Al2Ga3P3As2 [R3m]; HSE06 hybrid DFT (remark: doubtful: it includes the strain energy of another functional's geometry); formation energy per atom -0.6 eV per atom
Ti2ZrScP2 [I4mm]; r2SCAN meta-GGA; formation energy per atom -1.3 eV per atom
Ga8P7As [P3m1]; PET-OMat-S (machine-learned potential); isotropic average of the lattice thermal conductivity tensor at 300 K 42.69 W/(m K); in-plane (⊥ c) lattice thermal conductivity at 300 K 49.38 W/(m K); κph ∥ c at 300 K 29.32 W/(m K); average κL at 300 K (isotopically pure) 44.59 W/(m K)
CuCl3 [C2/m]; MACE-MPA-0+D3(BJ) (machine-learned potential); cell volume per atom 22 Å^3/atom
ZrSrSi2O7 [C2], with the lattice vectors of SrZrGe2O7; r2SCAN meta-GGA; mean nearest-neighbour distance 1.765 Å; Si-site bond length averaged over the 4 nearest neighbours 1.657 Å
InAuSc2 [P4/mmm], P = 1 GPa; HISS; cell volume per atom 21 Å^3/atom
MoSiGe [P3_212], +1.5% (0001) biaxial strain, out-of-plane dimension fixed; HSE06 hybrid DFT; mean nearest-neighbour distance 2.601 Å; shortest center-to-vertex distance in the Si coordination polyhedron 2.600 Å; distance from silicon to the furthest atom in its first coordination sphere 2.751 Å
CdHg4S5 [R3m]; Stillinger-Weber (force field); cell volume per atom 25 Å^3/atom
TiNbSn2As2 [P4mm]; HISS; calculated Eg 0.0 eV
In3PtLa [I4mm], -1% equibiaxial strain in (001); HISS; cell volume per atom 25 Å^3/atom
Ga2CdNb [P4/mmm]; r2SCAN meta-GGA; D_calc 8.415 g/cc; mean nearest-neighbour distance 2.854 Å; lattice parameter a 4.189 Å; unit-cell edge length c 3.877 Å; Nb-site bond length averaged over the 12 nearest neighbours 2.890 Å
Ti3Mn [Immm], at 4.5 GPa; HSE06 hybrid DFT; lowest zone-center optical phonon frequency (negative if imaginary) 93.06 cm-1
ZnBeS2 [P-4m2], under uniaxial strain of +1.5% in the [001] direction; mBEEF; strain-induced change in total energy 1.038 meV/atom; uniaxial stress (tension positive) 1.203 GPa
AgAuCs4As2 [C2/m]; DFT (PBEsol) (remark: without LO-TO splitting); maximum zone-center phonon frequency (no LO-TO splitting) 216 cm-1
NbVCo2Sb2 [P-4m2]; optB86b-vdW; formation energy per atom -0.2 eV per atom
C15 V2Ta [Fd-3m], under uniaxial strain of -2% in the [110] direction; DFT-LDA; calculated Eg 0.0 eV [measured: unstrained V2Ta (C-15, Fd-3m): band gap 0 eV (a metal, no gap)]
TlY2RbS4 [P-6m2]; HSE06 hybrid DFT (remark: doubtful); me* 1.72 m₀
BiPtTe [Pmn2_1], under uniaxial strain of +2.4% in the [001] direction; HSE06 hybrid DFT; cell volume per atom 26 Å^3/atom
Sn4Mg2S5Se [Pmm2]; vdW-DF; cell volume per atom 25 Å^3/atom
Nb4AsP3 [Pmm2], -3% biaxial strain in the (001) plane; LAK; electronic density of states near the Fermi level (within about 0.2 eV) 0.146 states/eV per atom
LiKSe [P4/nmm]; SCAN; formation energy per atom -1.4 eV per atom
SnCa2Te3 [Immm], under uniaxial strain of -2% in the [010] direction; HSE06 hybrid DFT; calculated lowest direct bandgap 1.551 eV
wurtz-stannite CdAg2SiS4, -2.4% equibiaxial strain in (010); r2SCAN meta-GGA; cell volume per atom 22 Å^3/atom
AuK3S2 [R-3c]; DFT-LDA; highest phonon frequency at q = 0 for the cell used in the calculation 354.8 cm-1
ZnSnSe2 [R3m]; rev-vdW-DF2 (remark: doubtful); unit-cell edge length c 23.96 Å
WC-type ZrS, -2% equibiaxial strain in (10-10); HISS (remark: without LO-TO splitting); maximum zone-center phonon frequency (no LO-TO splitting) 361 cm-1
Li2CN2 [I4/mmm]; DFT-LDA; hole conductivity effective mass (directional harmonic mean) 1.041 m₀
BaAs2Bi [C2/m]; DFT (PBEsol) (remark: without LO-TO splitting); maximum zone-center phonon frequency (no LO-TO splitting) 218 cm-1
Na2KH3 [Immm]; r2SCAN meta-GGA; D_calc 1.417 g/cc; mean nearest-neighbour distance 2.383 Å; lattice parameter a 3.688 Å; cell length b 4.700 Å; unit-cell edge length c 11.91 Å; K-site bond length averaged over the 8 nearest neighbours 2.977 Å
GaCoRuTi [F-43m]; HSE06 hybrid DFT; lowest zone-center optical phonon frequency (negative if imaginary) 231.9 cm-1
Zn3SeTe2 [Imm2]; HISS; calculated Eg 2.5 eV
LaRhGa6 [P4/mmm]; r2SCAN+SOC; electronic density of states near the Fermi level (within about 0.2 eV) 0.313 states/eV per atom